## RuRhPt2Al4 (No. 99)
PET-OMat-S (machine-learned potential) results
bulk modulus: 189 GPa

## Sn3Ge2 (Imm2), at 2 GPa
PET-OMat-S (machine-learned potential) results
remark: without LO-TO splitting
highest zone-center phonon frequency: 231 cm⁻¹